Computed values

Q: What does DFT (r2SCAN) give for H(i) in CeCo4B4-type erbium rhodium boride (remark: 4f moments left out)?
A: The binding energy of a single interstitial H atom is -0.69 eV, the volume occupied by a single inserted H atom is 3.2 Å3 and the ΔM_tot of the cell on adding one H atom is 0.00 Bohr magnetons.